Computed values

HfN(100) + 29.4 F/nm² (adsorbed on the bare surface), reaction 1/2 F2(g) → F(surface), surface area of 0.81 nm² per cell
functional: rev-vdW-DF2//r2SCAN+rVV10
remark: not checked against measurements; a rebuilt layer, which a real surface needn't reach; the slab may be too thin
average reaction energy from zero to this coverage: -4.13 eV
mean ΔE_rxn from 19.6 nm⁻² up to this coverage: -3.41 eV

zircon (ZrSiO₄), complex formed by a substitutional La impurity at the Zr site and a substitutional Y impurity at the Zr site (La_{Zr}–Y_{Zr}), charge 0, spin 1, about C1 symmetry, nucleus: O with 1 Si at 1.65 Å and 2 Zr at 2.18 to 2.30 Å, 2.27 Å from the atom with the most spin
functional: PBEsol on HSE06 geometries
remark: the defect's images may have set the spin's place
isotropic hyperfine interaction with the oxygen-17 nucleus: -15.8 MHz
axial component of the ¹⁷O hyperfine tensor, (A∥ − A_iso)/2: -22.4 MHz
nuclear quadrupole coupling constant of ¹⁷O: 3.10 MHz
Voronoi spin population of the atom: 0.282 electrons

Ir(CH₂CHCH₂)(CO)₂(ads) → Ir(CH₂CHCH₂)(CO)(ads) + CO(ads) on Ir(100)
functional: harmonic transition-state theory on optB88-vdW//rev-vdW-DF2
remark: the same calculation in rev-vdW-DF2 missed its lab check on barriers
log10(k_f/s⁻¹) at 200 °C: 12.3
log10(k_f/s⁻¹) at 300 °C: 12.4
log10(k_f/s⁻¹) at 400 °C: 12.5
base-10 logarithm of the per-site reverse rate constant in s⁻¹ at 300 °C and unit coverages: 7.9

CH₂C(CH₂)NH₂ on Al-terminated NiAl(100)
functional: rev-vdW-DF2
remark: this method missed its lab check
E_f [CH₄(g)/NH₃(g)/H₂(g) reference]: 1.37 eV

ScCl3 adsorbed on Al/Sc-terminated Al3Sc(111) precovered with 3.4 CH3CH(CH2)CH3 per nm², 1.16 nm² cell
functional: rev-vdW-DF2
remark: the layer rearranges into a higher form than its reference, and a lower one may exist
nearest surface Al distance from adsorbate Sc: 2.84 Å
nearest surface Sc distance from adsorbate Cl: 2.61 Å
longest intra-adsorbate Sc-Cl bond length: 2.49 Å

Ir-substituting Ni at the [001] symmetric tilt Σ5 (310) grain boundary in CsCl-type IrAl, area per solute atom of 0.85 nm²
functional: PBEsol
remark: not checked against measurements
E_seg at the most stable segregation site, relative to a substitutional site in bulk IrAl (negative if bound): -0.27 eV

amorphous In-Ga-Zn oxide (In:Ga:Zn = 3:1:1), O atom (bonded to 4 In; 2.41 Å from the defect) at an O vacancy with one H 3.4 Å away (charge -1; as H on metal; the missing O was bonded to 2 In, 1 Ga and 1 Zn; the metals nearest to the vacant site are In at 1.9 Å, In at 1.9 Å, In at 2.5 Å, Zn at 2.5 Å and Ga at 3.3 Å)
functional: HSE06 on r2SCAN geometries
remark: such values missed their lab check; a learned potential made the glass; metals trap two of the electrons, and in HSE06 such forms are almost never as stable as charge +1
¹⁷O C_Q: 1.70 MHz

RhSi (space group Pnma, orthorhombic), chemical (antisite) disorder, LRO parameter 0.50, ordered = 1, random = 0
functional: PBEsol
remark: the lattice partly rebuilt itself on relaxing; a cell changed shape, which a film might not allow; not fully relaxed
d_min(Rh–Rh): 2.56 Å
shortest Rh–Si distance: 2.23 Å
d_min(Si–Si): 2.26 Å

bare Si(100), with buckled dimers (p(2×2)), band of the N-C stretch of CH3 bonded to N (mixed with the C-C stretch of CH3 bonded to C; the lower in wavenumber of 2 such; 3 modes per cell) at the reacting site after the step Hf(NEtMe)4 → Hf(NEtMe)3* + NEtMe*, 1.2 nm² cell
functional: PBEsol
remark: the product may have lower forms
intensity-weighted band centre (harmonic): 983 1/cm

rutile TiO2 (space group P42/mnm), Mo on Ti's site, net spin 2 μB at charge 0 and 3 μB at charge -1, in a metastable form at charge 0
functional: HISS
remark: depends on the cell's size
offset ΔQ of the potential energy curve minima for charge states 0 and -1: 1.20 amu^½ Å
peak atomic displacement for the 0/-1 charge-state pair: 0.10 Å

HCl attack on a Ge(SiH₃)₃-OH cluster representing SiGe with Ge–O bond rupture in aqueous medium, 3 extra explicit H2O, [preassociated etchant] = 1 M, associative mechanism
functional: ωB97M-V/C-PCM//B3LYP-D4
remark: this method missed its lab check; no saddle was found, so a constrained structure stands in for it
ΔG(isolated reactants → transition state 2) for cleavage of the Ge–O bond at 25 °C: -13.8 kJ/mol

anatase TiO₂:Sn (I41/amd) with Sn_Ti on 6.25% of Ti sites, 1.8×10²¹ cm⁻³, periodic dopants in charge state q = 0, undoped lattice parameters from r2SCAN, w/o SOC
functional: LAK on r2SCAN geometries
remark: not checked against measurements
doped-to-undoped conduction band velocity ratio at the filling level for one electron per dopant, corrected for supercell band folding: 1.02
Bloch character of the unfolded conduction band at the filling level for one electron per dopant atom: 86 %
contribution of tin orbitals to the conduction band at the hypothetical Fermi surface for one electron per dopant: 0.0 %
projected weight of the undoped conduction band on the atom to be replaced, at the level one electron per dopant would reach: 6.0 %

pre-reaction complex of the gas-phase ligand exchange Ru(CH₃)F₄ + Al(CH₃)₃ → Ru(CH₃)₂F₃ + Al(CH₃)₂F, spin quartet
functional: ωB97X-D3(BJ)
Al–F distance (bond formed in the reaction): 1.74 Å
Mayer bond order (MBO) of the Al–F bond created during the reaction: 0.73

lone Ir adatom on the dehydroxylated, siloxane-reconstructed α-quartz SiO₂(0001) surface
functional: HSE06//r2SCAN+rVV10
remark: the same calculation in r2SCAN+rVV10 missed its lab check on barriers; it may desorb before it hops
activation energy for adatom hopping along the easiest direction: 0.884 eV

N-site-doped GaN (P63mc, [P]/([P]+[N]) = 2.78%, N_P = 1.2×10²¹ cm⁻³), periodic dopants in charge state q = 0, undoped lattice parameters from r2SCAN, w/o SOC
functional: r²SCAN
remark: not checked against measurements
number of free carriers per dopant atom in the host bands: 0.00

wurtzite AlN, interstitial O (Oᵢ), N↑ − N↓ equivalent to 1 μB at q = +1 and 0 μB at q = 0
functional: DD-r2SCAN
remark: the same atoms are lower as another defect; such barriers missed their lab check, and real ones can be far lower
classical h⁺ capture barrier (CCD curve crossing, q_initial = 0): 0.00 eV
Marcus activation energy for hole capture by the defect in charge state 0: 0.00 eV